Computed values

According to ωB97X-D3(BJ), gaseous VBr2 (name: vanadium dibromide) has a zero-point vibrational energy of 0.042 eV.

According to ωB97X-D3(BJ), gaseous SnBr⁺ (singlet, cation of: tin monobromide) has a zero-point vibrational energy of 0.020 eV and a harmonic frequency of 319 1/cm.

At the ωB97X-D3(BJ) level, gaseous Sn(GeH3)Cl3⁻ (doublet, anion of: trichloro(germyl)tin) shows a zero-point vibrational energy of 0.701 eV, a harmonic frequency of the softest vibrational mode of 40 1/cm and a highest harmonic frequency ω_max of 2139 1/cm.

At the ωB97X-D3(BJ) level, gaseous HfCl3(NEtMe)⁺ (doublet, cation of: trichloro(ethylmethylamido)hafnium) shows a zero-point vibrational energy of 3.072 eV.

At the ωB97X-D3(BJ) level, gaseous ZnMe2(SMe2)⁺ (doublet, cation of: (dimethyl sulfide)dimethylzinc) shows a zero-point vibrational energy of 4.005 eV.

According to ωB97X-D3(BJ), gaseous HSCH2CH2SH⁻ (doublet, in loosely held pieces, anion of: 1,2-ethanedithiol) (remark: the ion is at best metastable) has a zero-point vibrational energy of 1.859 eV.

According to ωB97X-D3(BJ), gaseous RhCp(C4H6)⁻ (doublet, anion of: (butadiene)(cyclopentadienyl)rhodium) (remark: the ion is at best metastable) has a zero-point vibrational energy of 4.570 eV.

According to ωB97X-D3(BJ), gaseous TiF(NMe2) (name: (dimethylamido)fluorotitanium) has a zero-point vibrational energy of 2.266 eV.

At the ωB97X-D3(BJ) level, gaseous InCl3(PH3)⁺ (doublet, in loosely held pieces, cation of: trichloro(phosphine)indium) (remark: DFT may falsely share the charge between the ion's pieces) shows a zero-point vibrational energy of 0.825 eV, a harmonic frequency of the softest vibrational mode of 38 1/cm and a highest harmonic frequency ω_max of 2588 1/cm.

At the ωB97X-D3(BJ) level, gaseous Ta(O)H(OiPr)2⁻ (doublet, anion of: hydridodiisopropoxooxotantalum) (remark: the ion is at best metastable) shows a zero-point vibrational energy of 5.568 eV.

At the ωB97X-D3(BJ) level, gaseous Bi(SiH3)2 (name: bis(silyl)bismuth) shows a zero-point vibrational energy of 1.354 eV.

At the ωB97X-D3(BJ) level, gaseous SiMe3(StBu) (name: (tert-butanethiolato)trimethylsilane) shows a zero-point vibrational energy of 6.453 eV.

According to ωB97X-D3(BJ), gaseous SnCl3(OiPr)⁺ (doublet, cation of: trichloro(isopropoxo)tin) (remark: the ion is at best metastable) has a zero-point vibrational energy of 2.721 eV.

According to ωB97X-D3(BJ), gaseous VF⁻ (quartet, anion of: vanadium monofluoride) has a zero-point vibrational energy of 0.035 eV and a harmonic frequency of 567 1/cm.

According to ωB97X-D3(BJ), gaseous AsPhCl2⁻ (doublet, anion of: dichloro(phenyl)arsine) has a zero-point vibrational energy of 2.522 eV.

At the ωB97X-D3(BJ) level, gaseous SnCl2(OH2)⁻ (doublet, in loosely held pieces, anion of: aquadichlorotin) shows a zero-point vibrational energy of 0.705 eV, a harmonic frequency of the softest vibrational mode of 13 1/cm and a highest harmonic frequency ω_max of 3821 1/cm.

According to ωB97X-D3(BJ), gaseous Ga(SiH3)2 (name: bis(silyl)gallium) has a zero-point vibrational energy of 1.327 eV.

According to ωB97X-D3(BJ), gaseous HCO⁺ (singlet, cation of: formyl radical) has a zero-point vibrational energy of 0.452 eV.

According to ωB97X-D3(BJ), gaseous SbMe2(NCO)⁺ (doublet, cation of: (isocyanato)dimethylantimony) has a zero-point vibrational energy of 2.357 eV.

At the ωB97X-D3(BJ) level, gaseous Sn(OAc)⁺ (singlet, cation of: (acetato)tin) shows a zero-point vibrational energy of 1.393 eV, a harmonic frequency of the softest vibrational mode of 59 1/cm and a highest harmonic frequency ω_max of 3209 1/cm.

According to ωB97X-D3(BJ), gaseous GaMe2(PH3)⁻ (singlet, anion of: dimethyl(phosphine)gallium) has a zero-point vibrational energy of 2.559 eV.

According to ωB97X-D3(BJ), gaseous Se(SMe)2⁻ (doublet, anion of: bis(methanethiolato)selenium) has a zero-point vibrational energy of 2.092 eV.

According to ωB97X-D3(BJ), gaseous Ta(OEt)⁻ (quartet, anion of: ethoxotantalum) has a zero-point vibrational energy of 1.881 eV.

At the ωB97X-D3(BJ) level, gaseous SiH2(NEt2)⁻ (singlet, anion of: (diethylamido)dihydridosilicon) shows a zero-point vibrational energy of 4.174 eV.

According to ωB97X-D3(BJ), gaseous SnMeCl2⁻ (singlet, anion of: dichloro(methyl)tin) has a zero-point vibrational energy of 1.010 eV, a harmonic frequency of the softest vibrational mode of 97 1/cm and a highest harmonic frequency ω_max of 3148 1/cm.

At the ωB97X-D3(BJ) level, gaseous Zn(OiPr)⁻ (singlet, anion of: isopropoxozinc) shows a zero-point vibrational energy of 2.610 eV.

According to ωB97X-D3(BJ), gaseous CCl2⁺ (doublet, cation of: dichloromethylene) has a zero-point vibrational energy of 0.148 eV.

At the ωB97X-D3(BJ) level, gaseous GaMeI2 (name: diiodo(methyl)gallium) shows a zero-point vibrational energy of 1.026 eV, a harmonic frequency of the softest vibrational mode of 36 1/cm and a highest harmonic frequency ω_max of 3179 1/cm.

At the ωB97X-D3(BJ) level, gaseous IrS3 (name: iridium trisulfide) shows a zero-point vibrational energy of 0.123 eV.

At the ωB97X-D3(BJ) level, gaseous RhCl(CO)2 (name: dicarbonylchlororhodium) shows a zero-point vibrational energy of 0.492 eV, a harmonic frequency of the softest vibrational mode of 75 1/cm and a highest harmonic frequency ω_max of 2211 1/cm.

According to ωB97X-D3(BJ), gaseous NiF(acac)⁻ (doublet, anion of: (acetylacetonato)fluoronickel) has a zero-point vibrational energy of 3.090 eV.

At the ωB97X-D3(BJ) level, gaseous Bi(OH)3 (name: trihydroxobismuth) shows a zero-point vibrational energy of 1.067 eV, a harmonic frequency of the softest vibrational mode of 142 1/cm and a highest harmonic frequency ω_max of 3862 1/cm.